1. Pd3P2S8 (space group P-3m1), -3% uniaxial strain along [1-100]: PBE+D3(BJ) effective mass of electrons 1.05 m_0
2. 3R-molybdenum disulphide (space group R3m, no. 160), sheared by +0.75% between the [0001] and [11-20] axes: GFN1-xTB (tight binding) (remark: doubtful: it relaxed to a cell whose proportions differ from the given one's by over 8%) effective mass of electrons 0.80 m_0; vs measured: MoS2 (P63/mmc): electron mass = 0.85 m_e (approximate, electron-doped surface layer, density of order 1e13 cm-2, ARPES)
3. MgZn3O4 (space group Amm2), -2.4% uniaxial strain along [010]: rigid-ion Morse (force field) elastic strain energy 2.202 meV atom⁻¹, uniaxial stress (+ tensile, − compressive) -2.581 GPa
4. GeSiW (space group Cm, no. 8): PBEsol N(E) within ~0.4 eV of E_F 0.200 states/eV per atom